Computed values

HSE06 run on La4IrPdTe2 (space group P2/m), neutral C interstitial, 32-atom cell, from the pure elements (remark: doubtful: it includes the strain energy of another functional's geometry) finished: formation energy = 1.6 eV